Simulation summary

Formula  System  Method  Remark  Result
SiO2 glass  reaction Si-O + H2S → Si-SH + H-O of one molecule with one Si-O bond, single typical site: bond length 1.61 Å, Si under attack with 4 O neighbors, departing O with 2 Si neighbors and a bond angle of 158°  transition-state theory on r2SCAN+rVV10  not checked against measurements; a learned potential made the glass; no tunnelling or back reaction  log₁₀(k_0/s⁻¹) at 900 °C, with the zero-point term absorbed into the prefactor k_0 11.5
a-InGaZnO4 (low density, 5.53 g/cc)  Zn atom (neighbours O at 1.87, 1.91, 2.09 and 2.35 Å; H at 1.82 Å; nearest metal Ga at 3.08 Å; 1.82 Å from the defect) at interstitial H (charge 0; as H on metal; nearest metals Zn at 1.8 Å, Zn at 1.8 Å, Zn at 3.4 Å, Zn at 3.4 Å and Ga at 3.5 Å)  HSE06 on r2SCAN geometries  a learned potential made the glass; the isotropic part lacks core polarization; this form is never the stable one in HSE06  ⁶⁷Zn isotropic hyperfine parameter A_iso -53.5 MHz; smallest-magnitude ⁶⁷Zn A-tensor principal component -37.3 MHz; intermediate-magnitude principal value of the ⁶⁷Zn hyperfine tensor -55.5 MHz; zinc-67 principal hyperfine parameter A of largest magnitude -67.8 MHz
slab model of the tetragonal HfO2 (110) surface (P42/nmc, free-standing, 6 cation layers)  indexed with a = 3.6 Å, b = 3.6 Å, c = 5.2 Å, coverage of 2 NH3 per 26 Å² on each surface  r2SCAN+rVV10  not checked against measurements; the film left that phase as it relaxed, and what it became depends on the search; the phase may yet survive in DFT  mean surface M–(μ_3-O) bond distance 2.08 Å; average Bader charge of 3-fold coordinated surface O -1.30 e; mean surface M–(μ_4-O) bond distance 2.18 Å; average Bader charge of 4-fold coordinated surface O -1.35 e; mean metal–ligand bond length of surface OH species attached to 2 metal centres 2.14 Å; mean net Bader charge of OH bridging 2 cations at the surface -0.70 e